Simulation summary

MACE-MPA-0 (machine-learned potential) gives Ni₄Bi₃Sb in P-3m1 (P-3m1-ordered, unlike-pair fraction 50%) an enthalpy of formation of -0.09 eV atom⁻¹.